Q: What does HSE give for a Hf–N defect pair (Hf(La)–N(O)) in hexagonal La2O3 (remark: Hf_La–N_O(+5) may not be converged; N_O(+4) may not be converged)?
A: The pairing energy (isolated defects minus complex) for Hf(La)^{•} + N(O)^{••••} -> (Hf(La)-N(O))^{•••••} is 0.42 eV.

Task: estimate the r²SCAN result for C40 CrSi2(10-10) [P6_222, #180] (terminated by half a layer of Cr, with 2 Si beneath).
Answer: calculated forbidden gap width at the crystal surface 0.00 eV

Q: What does r2SCAN+U give for rock-salt MnO(100) [Fm-3m, #225] (MnO-terminated, with MnO beneath, from the bulk band edges)?
A: The ionisation energy is 4.3 eV.

Task: estimate the HSE result for B on Si's site next to B on Si's site in 4H-SiC [P63mc].
Answer: total magnetisation (charge state 0) 0 μ_B, total magnetisation (charge state -1) 1 μ_B and total magnetisation (charge state -2) 0 μ_B

Q: What does HSE give for a H interstitial (H(i)) in MgTe [F-43m, #216]?
A: The charge-state transition level (−/+) referenced to the VBM is 1.56 eV and the charge-state transition level (−/+) under the CBM is 1.77 eV.

Q: What does r²SCAN give for Nb(211) [Im-3m, #229] (Nb-terminated, with Nb beneath)?
A: The tensile surface stress τ averaged over in-plane directions is 1.6 N/m.

Task: estimate the r2SCAN+rVV10 result for S2Ti(0001) [R-3m, #166] (S-terminated, with Ti beneath, from the bulk band edges).
Answer: EA 5.9 eV

Q: What does r²SCAN give for As2MnRh(001) [Pmc2_1, #26] (MnRh-terminated, with As beneath)?
A: The work function φ is 4.3 eV.

Task: estimate the r²SCAN result for K2Mg2O7Si2(10-10) [P-31m, #162] (KMg-terminated, with 2 O beneath, from the bulk band edges).
Answer: ionisation energy 4.5 eV

Q: What does r2SCAN with HSE06 band edges give for N at the S position (N(S)) in FePS [P2_1/c, #14] (in the growth environment that most promotes this defect)?
A: The formation energy in the +3 charge state with the Fermi level at the valence band maximum is 1.86 eV, the formation energy in the +2 charge state with the Fermi level at the valence band maximum is 1.63 eV, the formation energy in the +1 charge state with the Fermi level at the valence band maximum is 2.11 eV, the formation energy in the 0 charge state with the Fermi level at the valence band maximum is 2.89 eV and the formation energy in the -1 charge state with the Fermi level at the valence band maximum is 3.70 eV.

Task: estimate the r2SCAN with HSE06 band edges result for Te on the Zr site (Te(Zr)) in CaO8TeZr2 [Cmmm, #65] (in the growth environment that most promotes this defect) (remark: further charges may be stable).
Answer: defect formation enthalpy with the Fermi energy at midgap 0.37 eV

Q: What does HSE give for Al at the Sn position (Al(Sn)) in O4SnSr2 [Cmce, #64]?
A: The acceptor ionization energy (−/0) is 1.07 eV and the charge-state transition level (−/0) under the CBM is 3.53 eV.

Task: estimate the r²SCAN result for Ag2Al7Ca2La(0001) [R-3m, #166] (Ca-terminated, with 3 Al beneath).
Answer: work function φ 1.8 eV

Q: What does r2SCAN+rVV10 give for the (010) surface of C45H27EuO6 [P1] (ending in H over H, H, half a plane of C, half a plane of C, H, C, C, C (out of HC) and C)?
A: The work function φ is 4.3 eV.

Q: What does r²SCAN give for C4Ta5Ti(001) [C2/m, #12] (terminated by half a layer of Ta, with Ta and C beneath)?
A: The work function φ is 3.5 eV.

Task: estimate the r2SCAN+U result for a neutral vacant Sr site (Va(Sr)) in Ruddlesden–Popper FFeO3Sr2 (Wyckoff position 2c at (0.25, 0.25, 0.38), Sr-rich limit).
Answer: E_f 7.5 eV

Q: What does PBE0 give for N on O's site next to Sn on Ga's site in InGaZnO4 [P2/m] (an ordered alloy) (remark: the host may rearrange around N_O–Sn_Ga(+3))?
A: The charge-state transition level (+/3+) referenced to the VBM is 0.85 eV.

Task: estimate the HSE result for Bi2C3O9(110) [I2_13, #199] (terminated by half a layer of CO, with O beneath, from the bulk band edges).
Answer: ionisation energy 7.7 eV

Q: What does r2SCAN with HSE06 band edges give for vanadium at the Zn position in InPSZn [R3m, #160]?
A: The N_unpaired (q = +1) is 2 and the N_unpaired (q = 0) is 3.

Q: What does r²SCAN give for the (001) surface of NdFe2Si2 [I4/mmm] (ending in Nd over Si)?
A: The work function φ is 2.5 eV.

Q: What does HSE give for monoclinic O3SiZn pyroxene(110) (terminated by O (out of SiO2), with SiO (out of SiO2) and O beneath, from the bulk band edges)?
A: The ionisation energy is 9.9 eV.

Q: What does r²SCAN give for ordered CdSiAs1.5P0.5(100) [C2, #5] (terminated by half a layer of As, with CdSi beneath, from the bulk band edges)?
A: The EA is 4.0 eV.

Q: What does r²SCAN give for AgInS2(10-11) [R-3m, #166] (terminated by half a layer of Ag, with S beneath)?
A: The outward relaxation of surface Ag atoms relative to the slab center is -0.96 Å.

Task: estimate the r²SCAN result for a neutral O vacancy in SrGd2O4 [Pnma] (site 4c at 0.13 0.25 0.52, O-rich).
Answer: formation energy before relaxation 7.00 eV and change in total magnetic moment 0.0 μ_B